Computed values

| formula | symmetry | system | functional | result |
|---|---|---|---|---|
| CaF2 | Fm-3m | cleavage fracture on (111) planes, fluorite-type structure, cut between atomic planes 1.57 Å apart, with F outermost on both sides | DFT (r2SCAN) | decohesion stress at 1.05 Å opening without atomic relaxation 4.56 GPa; decohesion stress at 1.4 Å opening without atomic relaxation 2.66 GPa; decohesion stress at 1.9 Å opening without atomic relaxation 1.17 GPa; decohesion stress at 2.6 Å opening without atomic relaxation 0.39 GPa; decohesion stress at 3.6 Å opening without atomic relaxation 0.15 GPa |
| TiO2 | P42/mnm | cleavage fracture on (110) planes, rutile-type structure, cut between atomic planes 0.71 Å apart, with O outermost on both sides | DFT (r2SCAN) | decohesion stress at 0.15 Å opening without atomic relaxation 18.1 GPa; decohesion stress at 0.3 Å opening without atomic relaxation 24.9 GPa; decohesion stress at 0.45 Å opening without atomic relaxation 26.0 GPa; decohesion stress at 0.6 Å opening without atomic relaxation 24.4 GPa; decohesion stress at 0.8 Å opening without atomic relaxation 20.5 GPa; decohesion stress at 1.05 Å opening without atomic relaxation 15.4 GPa |